Computed values

alpha-cristobalite SiO<sub>2</sub> (101) surface carrying 4.9 × 10¹⁴ single silanols/cm², band of the O-H stretch of OH bonded to Si (one mode per cell) at the reacting site after the step O-H* + Hf(OiPr)4 → O-Hf(OiPr)3* + iPrOH, 1.6 nm² supercell / r²SCAN+rVV10 (remark: such values missed their lab check in r2SCAN+rVV10; the product may have lower forms) / harmonic frequency 3812 cm⁻¹ / band position with Morse anharmonic correction 3626 cm⁻¹ / harmonic frequency with H replaced by D 2776 cm⁻¹
(110)-oriented silicon with hydrogen surface termination outside the reaction site, band of the Si-H stretch of SiH bonded to three Si (2 modes per cell) beside the reacting site before the step AsH3(g) → AsH2* + H* (at two bonded surface atoms (bare Si and bare Si)), 1.3 nm² supercell / rev-vdW-DF2 / harmonic freq. (intensity-weighted avg.) 2066 cm⁻¹
bare Mo(110), gain peak (mostly the antisymmetric deformation of CH3 bonded to N) in the infrared difference spectrum (after less before, reacting groups only, field normal to the surface, 20 cm-1 line width) of the step SiMe3(NMe2) → SiMe3* + NMe2*, 1.1 nm² cell / r²SCAN+rVV10 (remark: such values missed their lab check in r2SCAN+rVV10; the product may have lower forms) / harmonic frequency 1479 cm⁻¹
Ru(0001) with no preadsorbed species, band of the C-C stretch of CH3 bonded to C (2 modes per cell) at the reacting site after the step ZnEt* → Zn* + Et* (earlier: ZnEt2 dissociates at its bond to Et), 1.0 nm² supercell / rev-vdW-DF2 (remark: such values missed their lab check in r2SCAN+rVV10; the product may have lower forms) / harmonic freq. (intensity-weighted avg.) 949 cm⁻¹
aminated monoclinic HfO<sub>2</sub>(001) with surface densities of 3.8 bridging NH<sub>2</sub>/nm² and 3.8 bridging OH/nm², band of the Hf-O stretch of O bonded to Hf and Mo (mixed with the antisymmetric Hf-N stretch of NH bonded to two Hf and Mo; the higher in wavenumber of 2 such; one mode per cell) at the reacting site after the step N-H* + MoO2Cl2 → N-MoO2Cl* + HCl, 1.1 nm² supercell / PBEsol (remark: such values missed their lab check in r2SCAN+rVV10; the product may have lower forms; less sure, as it couples to atoms that were held) / harmonic frequency 445 cm⁻¹
bare Ge(100), with buckled dimers (p(2×2)), band of the rock of CH3 bonded to N (the 2nd highest in wavenumber of 4 such; one mode per cell) at the reacting site after the step SiMe3(NMe2) → SiMe3* + NMe2*, 1.3 nm² cell / rev-vdW-DF2 (remark: the product may have lower forms) / harmonic frequency 1107 cm⁻¹
amorphous InGaZnO<sub>4</sub> slab bearing 6.9 OH per square nanometer of surface, band of the bend of OH bonded to Ga and In (the highest in wavenumber of 3 such; one mode per cell) at the reacting site after the step O-H* + O-AlCl2* → (O)2AlCl* + HCl (earlier: AlCl3 monomer binds at O-H and loses Cl as HCl), 1.2 nm² supercell / r²SCAN+rVV10 (remark: such values missed their lab check in r2SCAN+rVV10; one small patch, and a learned potential made the glass; other bonds also changed, which the equation doesn't show; the product may have lower forms) / harmonic frequency 1227 cm⁻¹ / harmonic frequency with H replaced by D 899 cm⁻¹